DFT results

## Ca2Ge7O16 [P-4b2], at 600 kelvin
r²SCAN results
median heat-carrier MFP: 3.6 nm
median speed of heat-carrying phonons: 2.0 km s⁻¹
median phonon scattering time for heat-carrying modes: 1.7 ps

## platinum pyrophosphate [P21/c], at 600 kelvin
r²SCAN results
median heat-carrier MFP: 35 nm
median speed of heat-carrying phonons: 3.2 km s⁻¹
median phonon scattering time for heat-carrying modes: 10 ps

## ordered Hg0.5Cd0.5O [C2/m], at 600 kelvin
r²SCAN results
median heat-carrier MFP: 25 nm
median speed of heat-carrying phonons: 2.2 km s⁻¹
median phonon scattering time for heat-carrying modes: 12 ps

## BaCuO6Te2 [C2/c], at 600 kelvin
r²SCAN results
median heat-carrier MFP: 5.2 nm
median speed of heat-carrying phonons: 1.8 km s⁻¹
median phonon scattering time for heat-carrying modes: 3.0 ps

## beta-InSe [P63/mmc], at 300 K
r2SCAN+rVV10 results
median heat-carrier MFP: 95 nm
median speed of heat-carrying phonons: 1.6 km s⁻¹
median phonon scattering time for heat-carrying modes: 48 ps

## MnO7TeV2 [P-1], at 300 kelvin
r2SCAN+U results
median heat-carrier MFP: 61 nm
median speed of heat-carrying phonons: 2.7 km s⁻¹
median phonon scattering time for heat-carrying modes: 17 ps

## In3O2F5 [Pnma], at 600 K
r²SCAN results
median heat-carrier MFP: 6.2 nm
median speed of heat-carrying phonons: 2.5 km s⁻¹
median phonon scattering time for heat-carrying modes: 2.0 ps

## Ba4AgAuO6 [Cmcm], at 600 K
r²SCAN results
median heat-carrier MFP: 15 nm
median speed of heat-carrying phonons: 2.1 km s⁻¹
median phonon scattering time for heat-carrying modes: 5.7 ps